Computed values

* PbB4O7 (lead tetraborate) in Pmn2_1, In replacing Pb, 1 out of 4: r2SCAN+rVV10 substitution energy 1.27 eV